Formula & Space group & System & Functional & Remark & Harmonic average of the effective mass of holes over crystal directions [m_0] \\
\hline
GeHf$_{5}$N$_{8}$ & Pm, monoclinic & - & GLLB-SC & doubtful & 2.238 \\
cubic BaZrO3 & Pm-3m & -1.6% uniaxial strain along [110] & r2SCAN & doubtful & 1.216 \\